reaction Al(CH3CH(CH2)CH3)(dmap)* → Al(dmap)* + CH3CH(CH2)CH3* on Al/Cu-terminated η2-CuAl(001) (axes b < c < a), dmap: 1-dimethylamino-2-propoxide; r2SCAN+rVV10//rev-vdW-DF2 (remark: this method puts whole depositions too far uphill); surface reaction energy ΔE, each adsorbate in its own cell -0.09 eV
rhombohedral lanthanum aluminium oxide in R3̄c, No. 167, Sr_La, in its lowest form at each charge; HSEsol (remark: not checked against measurements); E(−/0) - E_VBM 0.19 eV
perovskite SrHfO₃ with 1 La and 1 Na both substituting for Sr per 8 formula units, lowest arrangement found, stress-free, space group Pm, pseudocubic axes a ≤ b ≤ c; PBEsol on r2SCAN+rVV10 geometries (remark: not checked against measurements); average BEC of Na along a 1.18 e; mean Born charge of sodium in the b direction 1.15 e; mean Z*cc(Na) 1.24 e; average BEC of Hf along a 5.68 e; mean Born charge of hafnium in the b direction 5.65 e; mean Z*cc(Hf) 5.69 e
polar Pca2_1 Hf₀.₅Zr₀.₅O₂(001) slab between the Ta faces of two TaN(111) electrodes shorted together, 8 cation planes thick, ordered alloy, rock-salt TaN strained to fit the film, abrupt single-domain model, polarization counted from cubic fluorite, with 1 O removed for each outermost cation at its top interface, polarized away from the top interface; LDA on r2SCAN+rVV10 geometries (remark: not checked against measurements; an electrode reconstructed in the reference capacitor; includes any change in the interface's reconstruction); uncorrected ΔE_red (stoichiometric → reduced interface, vs. O₂ at 0 K) 5.20 eV per O removed
2×1-reconstructed Ge(001), otherwise H-terminated, reaction I* + H* → HI(g) (recombinative desorption) at the two atoms of one dimer (Ge-I and Ge-H), 2.56 nm² cell; rev-vdW-DF2//r2SCAN+rVV10 (remark: r2SCAN+rVV10 missed its lab check on barriers; no saddle was found); forward reaction barrier, Ea,fwd 2.02 eV
RuO2 in P42/mnm, S trapped at a vacancy of O, S next to 3 Ru and 1 O, including the vacancy's formation, S taken from H2S with release of H2, removed O referred to the pure element; DFT (r2SCAN) (remark: not checked against measurements; run without spin, though r2SCAN would give the crystal moments); solution energy E_sol excluding zero-point energy 3.16 eV; zero-point-corrected energy of solution ΔE_sol 3.10 eV
Ru at the grain boundary of a Σ7 (321)[1̄11] symmetric tilt bicrystal of fcc Cu, substituting for Cu, 1.05 solute atoms per nm²; PBEsol + Landauer transport (remark: the same calculation in r2SCAN missed its lab check on pure metals' clean boundaries; what a magnetic solute adds depends strongly on the functional; the functionals differ on the solute's moment; may not be converged; its magnetic state is unsure); specific resistance for spin-up electrons 0.654 fΩ m²; RA_↓ 0.654 fΩ m²
Ge vacancy with added 2 H near the interface of pseudomorphic Si0.5Ge0.5 on Si(001), 3.5 Å into the Si0.5Ge0.5 from interface 1; hybrid DFT (HSE06) (remark: one site in one model; one charge is only metastable; this method missed its lab check); energy of the -1/-2 transition level relative to the valence-band edge of Si₀.₅Ge₀.₅ 0.75 eV
Si vacancy with added 3 H near the interface of pseudomorphic Si0.75Ge0.25 on Si(001), 3.4 Å into the Si0.75Ge0.25 from interface 1; TASK (remark: one site in one model; the same calculation in HSE06 missed its lab check); energy of the 0/-1 transition level relative to the valence-band edge of Si₀.₇₅Ge₀.₂₅ 0.63 eV
first intermediate in the aqueous cleavage of the Si-O bond of SiF-O at a bridgehead of the cage Si(OSiH2O)3SiH (a cluster model of SiO2) by HF with H3O⁺, 3 further explicit waters, etchant at 1 mol/L, its parts already together, associative path; at this point: adduct; ωB97M-V/SMD//B3LYP-D4; bond order (Wiberg) of the Si–O linkage to the departing fragment 0.49; IAO partial charge of the central Si 1.95 e; leaving O atom charge (IAO) -0.97 e
GaEt3 adsorbed on bare AlN(10-10), coverage 1.08 per nm², intact; HSE06-D3//r2SCAN+rVV10 (remark: not checked against measurements; at best metastable, as a reacted form is lower in r2SCAN+rVV10); adsorption energy, defined as E(adsorbate/surface) − E(surface) − E(free adsorbate) -3.14 eV
Cl₂ on clean Pd(111), coverage 0.95 per nm², reacted: split into 2 × Cl (on Pd), 1 Cl-Cl bond opened; vdW-DF2 (remark: the same calculation in r2SCAN+rVV10 missed its lab check); ΔE_ads, reactive, from the gas phase (exothermic < 0) -3.16 eV
amorphous Ga-Zn mixed oxide with a molar Ga-to-Zn ratio of 1:2, O atom (bonded to 4 Zn; 2.56 Å from the defect) at an O vacancy holding two H (charge +2; as one H on metal and a hydroxyl; the missing O was bonded to 4 Zn; nearest metals Zn at 1.8 Å, Zn at 1.9 Å, Zn at 2.1 Å, Zn at 2.4 Å and Zn at 3.4 Å); DFT (r2SCAN) (remark: such values missed their lab check; a learned potential made the glass; the sign means little, as η is near 1); C_Q(¹⁷O) 2.01 MHz; quadrupolar asymmetry 0.92
O vacancy near the interface of amorphous Al₂O₃ on one-layer MoS₂, 6.3 Å into the amorphous Al2O3 from interface 2, at a site bonded to 3 Al, Fermi level at the VBM of monolayer MoS2, against O2 molecules; HSE06+D3(BJ) (remark: one site in one model; includes a wider rearrangement of the stack; an unsure charge correction; not checked against measurements); formation energy of the +1 charge state 3.58 eV
single SiS sheet adopting the SnS crystal structure, in a form with the cell's two metals shifted opposite ways, on the polar form's lattice; DFT (r2SCAN) (remark: not checked against measurements; the gap closes away from the polar form, so it's sensitive to the k-mesh; the gap closes, so it's sensitive to the k-mesh); energy relative to the polar phase 349.71 meV per 4-atom cell
hafnium disilicide in Cmcm, No. 63, freestanding 1.82 nm (001) film, 10 atomic layers, 300 K, current along [100]; PBEsol + non-self-consistent spin-orbit coupling on rescaled r2SCAN geometries (remark: not checked against measurements); ballistic-limit G/W (chemical potential shift Δμ = -0.2 eV) 7.64 G₀/nm; ballistic-limit G/W (chemical potential shift Δμ = -0.1 eV) 6.95 G₀/nm; ballistic-limit G/W (chemical potential shift Δμ = +0.1 eV) 4.84 G₀/nm; ballistic-limit G/W (chemical potential shift Δμ = +0.2 eV) 3.71 G₀/nm